Simulation summary

With r²SCAN with the RPA's correction, we obtain for a neutral N vacancy (VN) in Sc3AuN in #74 an energy of a vacancy of N with the RPA's correction of 4.21 eV.

With r²SCAN with the RPA's correction, we obtain for a neutral N vacancy in eta-Hf3N2 in R-3m an energy of a vacancy of N with the RPA's correction of 3.87 eV.